First-principles data

When Al2Ir in Fm-3m, cubic is calculated with SCAN, the calculated electronic band gap is 0.0 eV.
We ran PBEsol+DMFT on Ca2O5Pd3 in Cmmm, orthorhombic (under an applied pressure of 15 GPa) and found that its calculated electronic band gap is 0.0 eV.
We ran DD-r2SCANH on CsBiSSe in R3m (+0.8% biaxial strain in the (0001) plane) and found that its calculated electronic band gap is 1.9 eV.
When Ca2O7Ta2 in P2_1, monoclinic is calculated with r2SCAN, the calculated electronic band gap is 3.9 eV.
We ran HSE06+D3 on CCl3F3Si in C2/m, monoclinic and found that its calculated electronic band gap is 7.9 eV.
When HgMg2Zn2SeTe4 in Cm is calculated with r2SCAN, the calculated electronic band gap is 0.7 eV.
When ordered Al0.2Sc0.8N in I4/m, tetragonal is calculated with HSE06, the calculated electronic band gap is 1.3 eV.
When CsCl-type PbS is calculated with vdW-DF3-opt1, the calculated electronic band gap is 0.0 eV. Measurements on PbS (galena, Fm-3m) find a band gap of 0.4 eV.
We ran optB88-vdW on Ta2WMoCo8 in P3m1 and found that its calculated electronic band gap is 0.0 eV.
When TiIr4Cu in F-43m is calculated with PBEsol+SOC, the calculated electronic band gap is 0.0 eV.
We ran HSE06 on Ba2BiLaO6 in C2/m, monoclinic and found that its calculated electronic band gap is 3.4 eV. As measured, it has an optical gap of 1.77 eV (monoclinic double perovskite, powder, diffuse reflectance).
We ran HSE06 on In6MoO12 in R-3 and found that its calculated electronic band gap is 3.6 eV.
We ran HSE06 on Cu3SSe3V in R3m, rhombohedral and found that its calculated electronic band gap is 1.8 eV.
When Cs2O in R-3m, rhombohedral is calculated with HISS+SOC, the calculated electronic band gap is 2.0 eV. Measurements on Cs2O (phase not stated) find a band gap of 2.0 eV (film, n-doped surface layer).
When Ca4MgSr in P4/mmm, tetragonal is calculated with HISS, the calculated electronic band gap is 0.0 eV.
We ran r2SCAN on As4Ga2Sr3 in C2/m, monoclinic (uniaxially strained by -0.5% along [010]) and found that its calculated electronic band gap is 0.0 eV.
We ran HISS on FeGe2MnY in I-4m2, tetragonal (+1.5% biaxial strain in (001), no Poisson relaxation) and found that its calculated electronic band gap is 0.0 eV.
When GaLa3O9Y2 in P3m1, trigonal is calculated with PBEsol, the calculated electronic band gap is 1.4 eV.
We ran r2SCAN on SnSb2O6 in C2/c (-1.6% biaxial strain in the (001) plane) and found that its calculated electronic band gap is 0.0 eV.
We ran HSE12s on PdPtSi4V6 in Pm, monoclinic and found that its calculated electronic band gap is 0.0 eV.
When BaBiHZn in P3m1, trigonal is calculated with r2SCAN, the calculated electronic band gap is 0.7 eV.
We ran HSE06 on Pb4SrTe5 in R-3m, rhombohedral and found that its calculated electronic band gap is 1.5 eV.
When RbPbBi in P63mc (+2% biaxial strain in the (11-20) plane) is calculated with HSE06, the calculated electronic band gap is 0.4 eV.
When Al3Co3Ni2Ti2 in P4mm, tetragonal is calculated with PBEsol, the calculated electronic band gap is 0.0 eV.
When Co7Ni2Ru in P3m1, trigonal is calculated with r2SCAN, the calculated electronic band gap is 0.0 eV.
We ran HSE06 on Ba2Nb5O9 in P4/mmm, tetragonal ((100) in-plane biaxial strain of +2.25%) and found that its calculated electronic band gap is 0.0 eV.
We ran LDA on CoCu4Nb in F-43m, cubic (+3% biaxial strain in (001), no Poisson relaxation) and found that its calculated electronic band gap is 0.0 eV.
We ran BLYP on ordered In0.25Sc0.25Al0.5N in I-4m2, tetragonal and found that its calculated electronic band gap is 2.0 eV.
When ordered Mg0.25Cd0.75Se0.25Te0.75 in P3m1, trigonal ((0001) in-plane biaxial strain of -2.4%) is calculated with LDA, the calculated electronic band gap is 0.4 eV.
When AgCuF8Ti in P3m1, trigonal is calculated with HSEsol, the calculated electronic band gap is 0.0 eV.
We ran r2SCAN on TaNbC2 in P-3m1 (at 12 GPa) and found that its calculated electronic band gap is 0.0 eV.
When As2Se3 in C2/m, monoclinic (+2% strain along the [010] axis, no transverse cell relaxation) is calculated with HSE06+D3, the calculated electronic band gap is 1.0 eV. In the lab, unstrained As2Se3 (amorphous) shows an optical gap of 1.73 eV (optical absorption and reflectivity).